Calculated properties

Crystal & Symmetry & System & Theory & Surface energy of the lowest termination of (110) at the C-rich limit [J/m²] & Work function of the lowest termination of (110) at the C-rich limit [eV] \\
\hline
TaTi$_{4}$C$_{5}$ & No. 139 & face: (1 1 0), rich: C & DFT (r2SCAN) & 1.71 & 4.09 \\